Calculated properties

| crystal | space group | method | ΔHf [eV atom⁻¹] |
|---|---|---|---|
| LiSn2As3 | Cmc21 | r²SCAN | -0.26 |
| Sc2ReIn | Fm-3m, #225 | r²SCAN+rVV10 | -0.27 |